First-principles data

| compound | symmetry | system | theory | remark | result |
|---|---|---|---|---|---|
| adlayer of dmbd on Ru(10-15) | - | 1.69 nm² cell, dmbd: 2,3-dimethylbutadiene | r2SCAN+rVV10//rev-vdW-DF2 | not checked against measurements | mean adsorption energy per adsorbate (negative if bound) (0.6 per nm²) -3.58 eV; mean adsorption energy per adsorbate (negative if bound) (1.2 per nm²) -3.47 eV; mean adsorption energy per adsorbate (negative if bound) (1.8 per nm²) -3.35 eV; mean adsorption energy per adsorbate (negative if bound) (2.4 per nm²) -3.15 eV; mean adsorption energy per adsorbate (negative if bound) (3.0 per nm²) -2.50 eV |
| monoclinic HfO₂ | P2₁/c | B in an interstitial position (Bᵢ), spin magnetic moments of 1 and 0 μB in charge states -2 and -3, respectively, metastable in charge state -2 | DFT-HSE06 | one charge is never the lowest (negative U); such energies were too low in their lab check | vertical emission energy if radiative (electron capture at charge -2) 0.30 eV; vertical photoionization energy (electron release from charge -3) 2.12 eV |
| V_O defect in amorphous In-Ga-Zn oxide, In/Ga/Zn = 3/1/1 | - | sample average | DD-PBE0 | a learned potential made the glass; not checked against measurements; some of its traps are shallow in r2SCAN, and may ionise in a larger cell | transition level below conduction band (+2/0, between each charge's most stable site) -0.09 eV |
| aqueous cleavage of the Si-O bond of Si(CH3)3-OSi(OH)3 (a cluster model of a silylated oxide or low-k film) by water (helped by HF) | - | 1 M etchant, +3 explicit H2O, direct reaction, no adduct formed | ωB97M-V/C-PCM//B3LYP-D4 | this method missed its lab check; the change with temperature is unreliable | log10 of the Eyring rate per bond in s⁻¹ (80 °C, 1 mol/L of etchant) -6.3 |
| the gas-phase dissociative ionization e⁻ + MoO2F → MoO2 + F⁺ + 2 e⁻ | - | - | B2GP-PLYP-D3(BJ)//ωB97X-D3(BJ) | not checked against measurements | thermochemical threshold energy at 0 K 23.25 eV |
| dried a-SiO₂ slab with a free OH coverage of 1.4 nm⁻² and strained Si exposed at the surface | - | C atom (in C2H5O; bonded to 3 H and C) of reacted Si(OEt)4 (split into C6H15O3Si (on O) and C2H5O (on Si)), adsorbate coverage of 0.69 per nm² | r2SCAN ΔSCF on r2SCAN+rVV10 geometries | its lab check passed, but had no case like this; one small patch, and a learned potential made the glass; the surface is metastable, as it has a lower form; other products may be lower | core-level C 1s binding energy (from the vacuum level of the adsorbate-free surface, calibrated to one measured line) 290.61 eV |
| surface reaction HI* + O* → OH* + I* on the Rh(111) surface | - | - | r2SCAN+rVV10//rev-vdW-DF2 | the same calculation in rev-vdW-DF2 missed its lab check; a lower minimum lies just before the saddle; the slab's lower magnetic state isn't used; the top lies below the separated reactants or products | activation barrier from the separately adsorbed reactants -0.09 eV |
| asymmetric 46.4° grain boundary (12 -11 5)/(16 -3 -5) (Σ29) in fcc Ir | - | - | DFT-r2SCAN | - | excess volume per area 0.34 Å; shortest Ir-Ir distance 2.44 Å |
| neutral complex [AsCl₂(OH)] in water | - | trigonal-pyramidal shape, multiplicity 1 | ωB97M-V/SMD//B3LYP-D4 with no outer waters | - | HOMO energy -10.240 eV; LUMO energy (may be a diffuse state) 0.445 eV; continuum solvation energy -54.9 kJ/mol; dipole moment 5.62 D |
| oxidation by aqueous HO₂⁻ of the Si-Si bond at a (100)-like SiHF-Si edge site of the H-terminated Si10 cage model of silicon | - | 3 extra explicit H2O, [etchant] = 1 M, multistep oxidation pathway | B3LYP-D4/C-PCM | this method missed its lab check | Gibbs energy rise at 25 °C (between the two points that set ωB97M-V's barrier) 17.4 kJ/mol |
| hexagonal GaN | - | Li in an interstitial position (Liᵢ), charge +1, atom: N with 1 Li at 1.95 Å and 4 Ga at 1.97 to 2.01 Å, 1.9 Å from the defect | DFT-r2SCAN | - | Bader charge of N (ground state) -1.66 e; change in the Bader charge of N (from the perfect crystal) -0.05 e |
| gaseous BH(OH) | - | name: hydrido(hydroxo)boron | ωB97M-V//ωB97X-D3(BJ) | not checked against measurements | vertical ionization energy 8.28 eV; adiabatic ionization energy 6.82 eV; adiabatic electron affinity 0.13 eV; anion vertical detachment energy 0.41 eV |
| [Al(NH₂OH)(OH)(H₂O)₄]²⁺ complex in water | - | octahedral, singlet, ligand bound by 1 O on N, protonated at amine N; ligand, in any protonation state: hydroxylamine | ωB97M-V/SMD//B3LYP-D4 with 12 explicit outer waters | - | total intrinsic atomic orbital charge on the outer waters 0.55 e |
| isolated Co⁰–Ni⁰ atom pair | - | zero of energy at infinitely separated atoms, lowest electronic state obtained | scalar-relativistic MP2 | not checked against measurements; less sure, as one determinant describes the pair poorly | interaction energy (1 Å apart) 68.36 eV; interaction energy (1.6 Å apart) 0.756 eV |
| diamond cubic Si | Fd-3m | Te on Si's site next to interstitial C, charge +2, C1 symmetry, local vibrational mode: the 3rd highest of 5, mostly of atoms other than the defect's C | DFT-r2SCAN | - | share of the mode's kinetic energy (on a Si 1.80 Å from the defect's C) 0.02 |
| wurtzite AlN alloyed with Sr and Zr at 12.5% and 12.5% of the cation sites, respectively | - | fully relaxed, single Al₃₆Sr₆Zr₆N₄₈ SQS, single domain | DFT-r2SCAN | not checked against measurements | piezoelectric constant e33 1.30 C/m²; piezoelectric constant e31 -0.58 C/m²; piezoelectric constant e15 -0.33 C/m²; piezoelectric constant e31,f of a clamped film -1.11 C/m² |
| the reaction CHCCHCHCHC* → CCHCHCHC* + CH* on Cu(111) | - | - | optB88-vdW//rev-vdW-DF2 | the same calculation in rev-vdW-DF2 missed its lab check | activation barrier from the adsorbed reactant 1.80 eV |
| amorphous Al₂O₃ with 7.2 OH/nm² | - | imidazole adsorbed, slab cell with a surface area of 1.11 nm² | r2SCAN+rVV10 | one patch of a glass that a learned potential made; the slab has a lower form | change in the cell's dipole moment on adsorption (positive if its positive end points outward) 0.79 e Å; zero-point correction to the adsorption energy 0.07 eV; harmonic entropy of adsorption (250 °C, 1 bar) -173 J/(mol K) |
| gas-phase reaction ZnH(NEtMe) → Zn + HNEtMe | - | - | transition-state theory on CCSD(T)//PBE0-D3(BJ) | not checked against measurements | log10 of the high-pressure rate constant in s⁻¹ (200 °C) -12.7; log10 of the high-pressure rate constant in s⁻¹ (300 °C) -8.1; log10 of the high-pressure rate constant in s⁻¹ (400 °C) -4.9 |
| amorphous In-Ga-O with In:Ga = 1:5 | - | O atom (bonded to 3 Ga at 1.84 to 1.95 Å) (the higher in coupling of 2 such), pristine, quenched model 2 | LAK on r2SCAN geometries | such values missed their lab check; a learned potential made the glass | quadrupole coupling C_Q of ¹⁷O 4.67 MHz |
| SiCl₂I₂/C49-TiSi₂(021) (Si-terminated, a < c < b) | - | - | rev-vdW-DF2 | this method missed its lab check | adsorption energy (negative if bound) -0.62 eV; formation energy (against HCl(g), SiH4(g), HI(g) and H2(g)) -3.48 eV |
| Ni-Al compound NiAl | Pm-3m | Ar in an interstitial position (Arᵢ), at 1 bar Ar, assuming no compound formation | DFT-r2SCAN | not checked against measurements; the small cell strains the interstitial, raising its energy | log10 of the solubility in Ar atoms per host atom (100 °C) -166.2; log10 of the solubility in Ar atoms per host atom (400 °C) -94.9; log10 of the solubility in Ar atoms per host atom (800 °C) -61.8 |
| gas-phase reaction Mn(MeCp)(CO)3 → Mn(MeCp)(CO)2 + CO | - | - | a collision-limit estimate on r2SCAN-D4//PBE0-D3(BJ) | not checked against measurements; a ground state's spin is unsure | log10 of an upper bound on the high-pressure rate constant in s⁻¹ (200 °C) -7.3; log10 of an upper bound on the high-pressure rate constant in s⁻¹ (300 °C) -2.7; log10 of an upper bound on the high-pressure rate constant in s⁻¹ (400 °C) 0.5 |
| yttrium- and scandium-doped Pca2_1 Hf₀.₅Zr₀.₅O₂ with the two dopants on 3.12% and 3.12% of the cation sites respectively and 1.56% of the O sites vacant for charge compensation | - | no applied stress, one quasirandom Hf₁₅Zr₁₅YScO₆₃ supercell, single-domain homogeneous reversal, Pbcm-mediated, O crossing from one side of the cation planes to the other | DFT-r2SCAN | not checked against measurements | switching barrier 160.0 meV per formula unit; energy of the reversed state relative to the start, with the dopants left in place 3.6 meV per formula unit; spontaneous polarization (half the charge switched along c) 67.7 μC/cm² |